Computed values

formula	symmetry	case	method	result
Fe8S4TeSe3	I4mm	-	r2SCAN+D3(BJ)	electronic density of states near the Fermi level (within about 0.4 eV) 0.646 states/eV per atom; ΔE_mix vs. P4mm Fe2SSe and P4mm Fe2STe 1.629 meV/atom
gold nickel telluride AuNi5Te8	I-4m2	-	DFT-HSE06	electronic density of states near the Fermi level (within about 0.4 eV) 0.475 states/eV per atom
Mg3VRh4	P4/mmm	neutral Mg vacancy (8-fold site), 32-atom cell	DFT-r2SCAN	electronic density of states near the Fermi level (within about 0.4 eV) 0.739 states/eV per atom; spin polarisation in the vicinity of the Fermi level 23.51 %; net μ_spin per cell 2.166 μB; largest on-site spin moment 0.614 μB
Nb5WC3N3	P3m1	neutral N vacancy (site 1 of 3), 48-atom cell	DFT-PBEsol	electronic density of states near the Fermi level (within about 0.4 eV) 0.372 states/eV per atom
BaCa2LaAg4 intermetallic	R-3m	neutral La on the Ag site (LaAg) (next to 6 Ag, 3 Ba, 4 Ca and 1 La), 32-atom supercell	DFT-HSE06	electronic density of states near the Fermi level (within about 0.4 eV) 0.604 states/eV per atom
Hf3NbMn8 intermetallic	P3m1	Ti substitutional on Hf (TiHf) (next to 1 Hf, 12 Mn and 3 Nb), 1-in-9 replacement	DFT-PBEsol	electronic density of states near the Fermi level (within about 0.4 eV) 1.335 states/eV per atom; spin polarisation in the vicinity of the Fermi level 5.39 %; largest on-site spin moment 0.526 μB
VNi intermetallic	P4/nmm	Au substitutional on Ni (Au_Ni), 1-in-16 replacement	AM05	electronic density of states near the Fermi level (within about 0.4 eV) 0.992 states/eV per atom
Ba2Au4ZnGa3 intermetallic	C222	-	r2SCAN+rVV10	electronic density of states near the Fermi level (within about 0.4 eV) 0.500 states/eV per atom